First-principles data

Task: estimate the PBE+D3(BJ) result for InGaPSb (R3m) (-2.4% uniaxial strain along [0001], other dimensions held).
Answer: D(E) averaged from about 0.2 eV below to about 0.2 eV above EF 0.141 states/eV per atom, ΔE vs. the undeformed cell 5.308 meV atom⁻¹ and stress along the uniaxial loading direction (positive for tension) -2.717 GPa

Q: What does DFT-r2SCAN give for MnCo (Pm-3m)?
A: The Debye characteristic temperature from elastic data is 544.2 K.

Task: estimate the MS2 result for a free-standing 2D crystal of Sb2Se3.
Answer: calculated minimum direct band gap 0.948 eV

Q: What does PET-OMat-S+D3(BJ) (machine-learned potential) give for Sr3AsCl3 (Pm-3m)?
A: The mean atomic volume is 31.6 A^3/atom.

Q: What does DFT-PBE give for PdCuAuSn (Pmm2)?
A: The D(E) averaged from about 0.2 eV below to about 0.2 eV above EF is 0.381 states/eV per atom.

Task: estimate the DFT-PBEsol result for CoAgIr (Imm2).
Answer: mean atomic volume 14.0 A^3/atom

Q: What does DFT-PBE give for a sheet of Pd2TeSeS2 (-1% biaxial strain in its plane)?
A: The ΔE vs. the undeformed cell is 1.960 meV atom⁻¹ and the mean normal membrane stress (tension positive) is -0.532 N/m.

Task: estimate the rev-vdW-DF2 result for WMo3O8 (P-6m2) (-1% uniaxial strain along [1-100]).
Answer: lattice parameter a 2.802 angstrom, lattice parameter c 20.02 angstrom, mass per unit volume 7.262 g cm⁻³, nearest-neighbor distance averaged over all atoms 2.030 angstrom, smallest first-neighbour distance of tungsten 2.038 angstrom and distance from W to its farthest first-shell neighbor 2.048 angstrom

Q: What does PBEsol+U give for SrCa (P4/mmm)?
A: The mean atomic volume is 46.1 A^3/atom.

Q: What does HSE06@PBE give for rutile SnO2 (P42/mnm) (+3.6% biaxial strain in the (001) plane)?
A: The calculated minimum direct band gap is 2.386 eV.
Measurements on unstrained SnO2 (P42/mnm) find a band gap of 3.5 eV (approximate).

Q: What does DFT-PBEsol give for Se (Pmma)?
A: The D(E) averaged from about 0.2 eV below to about 0.2 eV above EF is 0.470 states/eV per atom.

Q: What does PW91 give for a free-standing 2D crystal of HfSSe (+0.8% biaxial strain in its plane)?
A: The ΔE vs. the undeformed cell is 1.271 meV atom⁻¹ and the mean normal membrane stress (tension positive) is 0.695 N/m.